Calculated properties

With r²SCAN ΔSCF on r²SCAN+rVV10 geometries, we obtain for a surface N atom (bonded to 3 Al, and to Si of the adsorbate; 0.2 Å above the adsorbate-free surface's top heavy atom) beside intact adsorbed SiH3(NMe2) on bare AlN(10-10) (coverage 1.08 per nm²) (remark: its lab check passed, but had no case like this; at best metastable, as a reacted form is lower) a core-level N 1s binding energy (from the vacuum level of the adsorbate-free surface, calibrated to one measured line) of 402.19 eV, a core-level N 1s binding-energy shift (relative to the substrate's own line) of 1.09 eV, an initial-state part of the N 1s shift (relative to the substrate's own line) of 1.08 eV and a final-state (screening) part of the N 1s shift (relative to the substrate's own line) of 0.01 eV.

With HSE06 ΔSCF on r²SCAN+rVV10 geometries, we obtain for a surface N atom (bonded to 2 Si, and to Al of the adsorbate; level with the adsorbate-free surface's top heavy atom; one of 2 alike) beside reacted AlCl3 (split into AlCl (on N) and 2 × Cl (on Si)) on pristine β-Si3N4(10-10) (coverage 0.76 per nm²) (remark: its lab check passed, but had no case like this; other products may be lower) a core-level N 1s binding energy (from the vacuum level of the adsorbate-free surface, calibrated to one measured line) of 402.71 eV and a core-level N 1s binding-energy shift (relative to the substrate's own line) of -0.88 eV.